Simulation summary

Formula  Space group  Theory  Remark  Result
Rb2VCl3F  Immm, no. 71  DFT-r2SCAN  not the ground state  hole conductivity effective mass (directional harmonic mean) 2.614 m0; largest single-site spin moment (m_max) 2.410 μB
KBi2NbO6  C2/m  DFT-PBEsol  -  hole conductivity effective mass (directional harmonic mean) 1.948 m0; Voigt–Reuss–Hill shear modulus 30.09 GPa; Young's modulus E in the Hill approximation 76.72 GPa; Poisson's ratio ν_H in the Hill approximation 0.275; polycrystalline longitudinal sound velocity 3.728 km s⁻¹